GaAgCl3Br [P1] was studied in HSE06+BSE, where its E_b^exc of the direct-exciton ground state equals 1.236 eV, its photon energy of the first optically allowed exciton resonance equals 3.492 eV and its n_BSE(589 nm) equals 1.862.